{"formula": "non-crystalline 41.8Al2O3-41.1TiO2-17HfO2 (mol%)", "xc": "r2SCAN+rVV10", "remark": "a learned potential made the glass", "mean Born charge (Al) [e]": 3.05, "mean Born charge (Hf) [e]": 4.90, "mean Born charge (O) [e]": -2.14, "mean Born charge (Ti) [e]": 4.35}